Computed values

LC-ωPBE run on As dangling bond (backed by two Ga and one As) near the interface of Al2O3 on As-terminated GaAs(001), 1.6 Å into the GaAs from interface 2, the lower As-terminated (001) face of GaAs against Al2O3, total charge 0, reaction: As• + H2 → As-H + H (remark: one path at one site in one model; the bonds that change differ from those named; the released atom ends up bonded, not free; not checked against measurements) finished: energy of the transition state relative to the neutral passivated site alone and a free H atom = -1.47 eV, energy of the final state relative to the neutral passivated site alone and a free H atom = -2.27 eV